When Ga$_2$AlInTeSeS$_2$ (Cm) is calculated with r2SCAN+D3(BJ) (remark: doubtful: it includes the strain energy of another functional's geometry), the energy of mixing from Ga2AlInSe2S2 and Ga2AlInTe2S2 in the P3m1 structure is 1.851 meV/atom.